## Na2MgSnSe4 (space group I-4), at 1.5 GPa
rMGGAC results
remark: doubtful: the run may have ended in a false, metastable or unconverged electronic or spin state
calculated bandgap energy: 2.88 eV

## KIrO2 (space group P63/mmc)
MN15 results
calculated bandgap energy: 5.29 eV

## Br4 Ge1 K2 (space group C2/m), cell parameters taken from K2SnBr4
r²SCANh results
calculated bandgap energy: 3.12 eV

## In6 N8 Sn1 Zn1 (space group P-42m)
DFT (LDA) results
calculated bandgap energy: 0.00 eV

## Al1 Nb1 Ti1 W1 (space group P4mm)
BEEF-vdW results
calculated bandgap energy: 0.00 eV

## Al1 In1 S1 Se2 (space group Cc)
WC results
calculated bandgap energy: 1.42 eV

## As6 Mg4 Ta1 V1 (space group Cm)
DFT-HSE06 results
calculated bandgap energy: 0.90 eV

## Sc3InN4 (space group Pmmm), -2.4% biaxial strain in the (010) plane
optB88-vdW results
calculated bandgap energy: 0.76 eV